DFT results

Calculations on Lu2C (R-3m) with DFT-PBE yield a net magnetization of 0.06 μB per atom.
With r²SCAN+rVV10, we obtain for tantalum oxide trifluoride (Cmcm) a net magnetization of 0.00 μB per atom.
With r²SCAN+rVV10, we obtain for KRh2Sb2 (I4/mmm) a net magnetization of 0.00 μB per atom.
Calculations on SrZrN2 (R-3m) with r²SCAN+rVV10 yield a net magnetization of 0.00 μB per atom.